Calculated properties

monoclinic NbWAsP3 (Cm), +2.4% biaxial strain in the (001) plane, other dimensions held by rev-vdW-DF2 → D(E) averaged from about 0.2 eV below to about 0.2 eV above EF 0.479 states/eV per atom, E_strain 19.83 meV/atom, ⟨σ∥⟩ (tension positive) 7.500 GPa
LaTe (P63/mmc) by SCAN → D(E) averaged from about 0.2 eV below to about 0.2 eV above EF 0.643 states/eV per atom
orthorhombic platinum palladium silicide PtPdSi2 (Pmn2_1), -4.5% uniaxial strain along [100] by DFT-LDA → D(E) averaged from about 0.2 eV below to about 0.2 eV above EF 0.284 states/eV per atom
PtCuAl3 (P3m1) by LAK → D(E) averaged from about 0.2 eV below to about 0.2 eV above EF 0.187 states/eV per atom
monoclinic Ti2W3Cu intermetallic (C2) by DFT (PBE) → D(E) averaged from about 0.2 eV below to about 0.2 eV above EF 1.045 states/eV per atom
iron chromium oxide FeCrO4, 2D form, -1.5% uniaxial strain in its plane, at right angles to a shortest lattice vector by DFT (PBEsol) → D(E) averaged from about 0.2 eV below to about 0.2 eV above EF 1.104 states/eV per atom, spin polarisation in the vicinity of the Fermi level -23.11 %, maximum spin magnetic moment on a single atom 1.932 μB, E_strain 1.779 meV/atom, uniaxial stress as force per unit width (positive for tension) -1.442 N/m
tetragonal Ta2NbC2Si (I4mm) by r2SCAN meta-GGA → D(E) averaged from about 0.2 eV below to about 0.2 eV above EF 0.227 states/eV per atom
orthorhombic silver palladium silicide AgPdSi2 (Cmcm) by r2SCAN meta-GGA → D(E) averaged from about 0.2 eV below to about 0.2 eV above EF 0.367 states/eV per atom